{"formula": "ordered Ba₀.₅Sr₀.₅ZrO₃", "sg": "P4/mmm", "xc": "r²SCANh, of the electrons alone, at long wavelengths", "birefringence": 0.000, "refractive index": 2.038}
{"formula": "YSbSe3", "sg": "P21/m", "xc": "r²SCAN, of the electrons alone, at long wavelengths", "birefringence": 0.615, "refractive index": 2.925}
{"formula": "Na2HgSiO4", "sg": "I-42m", "xc": "r²SCAN, of the electrons alone, at long wavelengths", "birefringence": 0.294, "refractive index": 1.838}
{"formula": "Ruddlesden-Popper Ba₂ZrO₄", "xc": "r²SCAN, of the electrons alone, at long wavelengths", "birefringence": 0.032, "refractive index": 2.038}
{"formula": "Y₇ScO₁₂", "sg": "C2/c", "xc": "r²SCAN0, of the electrons alone, at long wavelengths", "birefringence": 0.002, "refractive index": 1.861}
{"formula": "SrAgO2", "sg": "C2/m", "xc": "HSE06, of the electrons alone, at long wavelengths", "birefringence": 0.781, "refractive index": 2.417}
{"formula": "Zr5Ti7O24", "sg": "Pc", "xc": "r²SCANh, of the electrons alone, at long wavelengths", "birefringence": 0.175, "refractive index": 2.325}
{"formula": "CoAl₃O₆", "sg": "R3", "xc": "r²SCAN, of the electrons alone, at long wavelengths", "birefringence": 0.003, "refractive index": 2.036}
{"formula": "Ruddlesden–Popper Sr₄Ti₃O₁₀", "xc": "r²SCANh, of the electrons alone, at long wavelengths", "birefringence": 0.028, "refractive index": 2.184}
{"formula": "Ag₂CdSiTe₄", "sg": "I-4", "xc": "r²SCAN, of the electrons alone, at long wavelengths", "birefringence": 0.001, "refractive index": 3.013}
{"formula": "YSc3O6", "sg": "P21/m", "xc": "r²SCANh, of the electrons alone, at long wavelengths", "birefringence": 0.077, "refractive index": 2.069}
{"formula": "Ba2InSbO6", "sg": "Fm-3m", "xc": "r²SCANh, of the electrons alone, at long wavelengths", "birefringence": 0.000, "refractive index": 2.009}
{"formula": "MnVSbO₆", "sg": "Pbcn", "xc": "HSE06, on the structure from r²SCAN+U, of the electrons alone, at long wavelengths", "birefringence": 0.166, "refractive index": 2.234}
{"formula": "BaGa₂GeSe₆", "sg": "P1", "xc": "r²SCANh, of the electrons alone, at long wavelengths", "birefringence": 0.089, "refractive index": 2.463}
{"formula": "MnZrO₃", "sg": "R3c", "xc": "HSE06, on the structure from r²SCAN, of the electrons alone, at long wavelengths", "birefringence": 0.045, "refractive index": 2.089}
{"formula": "pyrochlore La₂Hf₂O₇", "xc": "r²SCAN, of the electrons alone, at long wavelengths", "birefringence": 0.000, "refractive index": 2.074}
{"formula": "2H delafossite CuAlO₂", "xc": "r²SCAN0, of the electrons alone, at long wavelengths", "birefringence": 0.269, "refractive index": 2.090}
{"formula": "MgGaF₅", "sg": "P-1", "xc": "r²SCAN0, of the electrons alone, at long wavelengths", "birefringence": 0.011, "refractive index": 1.397}
{"formula": "CdAlSbTe", "sg": "Pmn2₁", "xc": "HSE06, of the electrons alone, at long wavelengths", "birefringence": 0.034, "refractive index": 2.924}
{"formula": "LuMoO4", "sg": "P-1", "xc": "r²SCANh, of the electrons alone, at long wavelengths", "birefringence": 0.444, "refractive index": 2.239}
{"formula": "PbZrO₄", "sg": "I4₁/a", "xc": "r²SCANh, of the electrons alone, at long wavelengths", "birefringence": 0.187, "refractive index": 2.344}
{"formula": "Hg3BeTe4", "sg": "P-43m", "xc": "r²SCAN, of the electrons alone, at long wavelengths", "birefringence": 0.000, "refractive index": 3.402}
{"formula": "γ-GaSe", "sg": "R3m", "measured": "GaSe (P-6m2): size of the birefringence = 0.34; GaSe (phase not stated): refractive index = 3 (at 514 nm, coarsely rounded value)", "xc": "HSE06+D3, of the electrons alone, at long wavelengths", "birefringence": 0.272, "refractive index": 2.633}
{"formula": "monoclinic GaAlO₃", "xc": "r²SCANh, of the electrons alone, at long wavelengths", "birefringence": 0.042, "refractive index": 1.799}
{"formula": "Ba₂YBiO₆", "sg": "R-3", "xc": "r²SCAN, of the electrons alone, at long wavelengths", "birefringence": 0.016, "refractive index": 2.088}
{"formula": "Sr₂HfO₄", "sg": "P4₂/ncm", "xc": "r²SCAN0, of the electrons alone, at long wavelengths", "birefringence": 0.001, "refractive index": 1.856}
{"formula": "Li2Ga7", "sg": "R3m", "xc": "r²SCAN, of the electrons alone, at long wavelengths", "birefringence": 0.235, "refractive index": 5.094}
{"formula": "LiAlTe₂", "sg": "I-42d", "xc": "B3LYP, of the electrons alone, at long wavelengths", "birefringence": 0.065, "refractive index": 2.320}
{"formula": "ordered In₀.₂₅Al₀.₇₅As", "sg": "P-43m", "xc": "r²SCANh, of the electrons alone, at long wavelengths", "birefringence": 0.000, "refractive index": 2.927}
{"formula": "tetragonal SrWO₄", "measured": "refractive index = 1.8618 (at 589 nm, in the basal plane)", "xc": "r²SCANh, of the electrons alone, at long wavelengths", "birefringence": 0.008, "refractive index": 1.805}
{"formula": "Li4Ni3Mn(PO4)4", "sg": "Pm", "xc": "HSE06, on the structure from r²SCAN+U, of the electrons alone, at long wavelengths", "birefringence": 0.021, "refractive index": 1.715}
{"formula": "Ba3Lu2O5Te", "sg": "P4/mmm", "xc": "r²SCAN, of the electrons alone, at long wavelengths", "birefringence": 0.021, "refractive index": 2.162}